crystal & case & theory & remark & ΔE$_{r}$ for forming the adsorbed products from the non-interacting reactants [eV] \\
\hline
amorphous HfO2 with 6.7 OH per nm² & reaction Hf(NMe2)4 → HfC8H24N4(H)* (in which the surface's O-H bond parts, with what it took from the surface in brackets; Hf(NMe2)4 = tetrakis(dimethylamido)hafnium) at a full inhibitor layer of 1,2-ethanedithiol (bound by ethanedithiol + OH* → C2H5S2* + H2O; 3.3 per nm²), less one molecule per cell,, 1.19 nm² cell & ωB97M-V//r2SCAN+rVV10 & not checked against measurements; one patch of a glass that a learned potential made & -1.97 \\